SrZnF4 (C2/c, no. 15), K_Sr defect, 1 in 4
functional: DFT-PBEsol
ΔE_sub: 6.65 eV

HgGeSb2 (I-42d), Al substituting for Ge, 1 in 10
functional: BEEF-vdW
ΔE_sub: -0.28 eV